Computed values

Zr$_{6}$CBr$_{12}$ (space group No. 148) by r2SCAN+rVV10 shifted to the HSE06 gap → refractive index at 589 nm (across c) 2.64, refractive index at 589 nm (along c) 2.33